Computed values

Calculations on the dissociative (e,2e) ionization of gas-phase Mn(OH)2 to OH⁺ and neutral Mn(OH) with B2GP-PLYP-D3(BJ)//ωB97X-D3(BJ) (remark: not checked against measurements) yield a 0 K thermochemical threshold energy of 17.29 eV.
Calculations on the reaction SiCl3I(g) + e⁻ → SiCl3⁻(g) + I(g) with r²SCAN-D4//ωB97X-D3(BJ) (remark: not checked against measurements) yield a 0 K thermochemical threshold energy of 0.27 eV.
Calculations on the gas-phase dissociative electron attachment e⁻ + ZrHCl2 → ZrCl2 + H⁻ with ωB97M-V//ωB97X-D3(BJ) (remark: not checked against measurements) yield a 0 K thermochemical threshold energy of 2.36 eV.
With CCSD(T)//ωB97X-D3(BJ), we obtain for the gas-phase dissociative electron attachment e⁻ + Si(CF3)Cl → Si(CF3)⁻ + Cl (remark: not checked against measurements) a 0 K thermochemical threshold energy of 2.55 eV.
Calculations on the gas-phase ion-pair formation e⁻ + GeMe2(OH)2 → GeMe(OH)2⁺ + CH3⁻ + e⁻ with ωB97M-V//ωB97X-D3(BJ) (remark: not checked against measurements) yield a 0 K thermochemical threshold energy of 10.28 eV.
With r²SCAN-D4//ωB97X-D3(BJ), we obtain for the gas-phase dissociative ionization e⁻ + GeCl4(py) → GeCl3(py)⁺ + Cl + 2 e⁻ (py: pyridine) (remark: not checked against measurements) a 0 K thermochemical threshold energy of 9.14 eV.
Calculations on the gas-phase dissociative ionization e⁻ + RhCp(NMe3) → Rh(NMe3)⁺ + Cp + 2 e⁻ with r²SCAN-D4//ωB97X-D3(BJ) (remark: not checked against measurements; a ground state's spin is unsure) yield a 0 K thermochemical threshold energy of 9.21 eV.
With r²SCAN-D4//ωB97X-D3(BJ), we obtain for the gas-phase dissociative ionization e⁻ + Hf(OMe) → Hf⁺ + OCH3 + 2 e⁻ (remark: not checked against measurements; an atom's spin-orbit lowering may be too small) a 0 K thermochemical threshold energy of 11.66 eV.
Calculations on the production of CF3⁻ plus SeCl by dissociative attachment of a free electron to vapor-phase Se(CF3)Cl with ωB97M-V//ωB97X-D3(BJ) (remark: not checked against measurements) yield a 0 K thermochemical threshold energy of 0.70 eV.
Calculations on the dissociative (e,2e) ionization of gas-phase Ru(CO)3(N2) to N2⁺ and neutral Ru(CO)3 with CCSD(T)//ωB97X-D3(BJ) (remark: not checked against measurements; some of this molecule's thresholds have a large triples correction) yield a 0 K thermochemical threshold energy of 16.42 eV.
Calculations on the gas-phase dissociative ionization e⁻ + Hf(MeCp)Me → Hf(MeCp) + CH3⁺ + 2 e⁻ with ωB97M-V//ωB97X-D3(BJ) (remark: not checked against measurements; spin-contaminated) yield a 0 K thermochemical threshold energy of 12.87 eV.
With PBE0-D3(BJ)//ωB97X-D3(BJ), we obtain for the gas-phase dissociative ionization e⁻ + AlMe(OMe)2 → AlMe(OMe)⁺ + OCH3 + 2 e⁻ (remark: not checked against measurements) a 0 K thermochemical threshold energy of 11.10 eV.
Calculations on gas-phase dissociative electron capture by Mn(allyl) producing allyl⁻ and a free Mn atom with r²SCAN-D4//ωB97X-D3(BJ) (remark: not checked against measurements) yield a 0 K thermochemical threshold energy of 1.20 eV.
With ωB97M-V//ωB97X-D3(BJ), we obtain for the gas-phase dissociative ionization e⁻ + ReO(NMe2) → Re(NMe2)⁺ + O + 2 e⁻ (remark: not checked against measurements; a ground state's spin is unsure) a 0 K thermochemical threshold energy of 13.70 eV.
With CCSD(T)//ωB97X-D3(BJ), we obtain for the electron-induced loss of a singly charged iodine cation from gas-phase CrI2 leaving neutral CrI and 2 free electrons (remark: not checked against measurements; includes a large, rough spin-orbit shift) a 0 K thermochemical threshold energy of 12.76 eV.
Calculations on the reaction CHF2CF2CH2F(g) + e⁻ → CHF2CF2CHF⁺(g) + H(g) + 2e⁻ (parent molecule: 1,1,2,2,3-pentafluoropropane) with ωB97M-V//ωB97X-D3(BJ) yield a 0 K thermochemical threshold energy of 13.37 eV.
Calculations on the gas-phase dissociative ionization e⁻ + Rh(EtCp)(CO) → Rh(CO) + EtCp⁺ + 2 e⁻ with r²SCAN-D4//ωB97X-D3(BJ) (remark: not checked against measurements; a ground state's spin is unsure) yield a 0 K thermochemical threshold energy of 10.82 eV.
Calculations on the reaction RhOBr2(g) + e⁻ → RhBr2⁻(g) + O(g) with CCSD(T)//ωB97X-D3(BJ) (remark: not checked against measurements; a large triples correction) yield a 0 K thermochemical threshold energy of 0.26 eV.
Calculations on the electron-induced heterolytic cleavage AsOI → AsO⁺ + I⁻ in the gas phase with r²SCAN-D4//ωB97X-D3(BJ) (remark: not checked against measurements) yield a 0 K thermochemical threshold energy of 7.84 eV.
Calculations on the gas-phase DEA reaction GeH2Br + e⁻ → GeHBr + H⁻ with B2GP-PLYP-D3(BJ)//ωB97X-D3(BJ) (remark: not checked against measurements) yield a 0 K thermochemical threshold energy of 1.36 eV.
Calculations on the gas-phase dissociative ionization e⁻ + BCl2(OEt) → BCl2⁺ + OEt + 2 e⁻ with CCSD(T)//ωB97X-D3(BJ) (remark: not checked against measurements; a structure keeps a stray imaginary mode) yield a 0 K thermochemical threshold energy of 13.21 eV.
Calculations on the gas-phase dissociative ionization e⁻ + V(OMe)4 → V(OMe)3⁺ + OCH3 + 2 e⁻ with B2GP-PLYP-D3(BJ)//ωB97X-D3(BJ) (remark: not checked against measurements) yield a 0 K thermochemical threshold energy of 9.94 eV.
With CCSD(T)//ωB97X-D3(BJ), we obtain for the gas-phase dissociative electron attachment e⁻ + VMe4 → VMe3 + CH3⁻ (remark: not checked against measurements; some of this molecule's thresholds have a large triples correction) a 0 K thermochemical threshold energy of 2.36 eV.
With CCSD(T)//ωB97X-D3(BJ), we obtain for the gas-phase dissociative ionization e⁻ + GaH3(PMe3) → GaH2(PMe3) + H⁺ + 2 e⁻ (remark: not checked against measurements) a 0 K thermochemical threshold energy of 17.06 eV.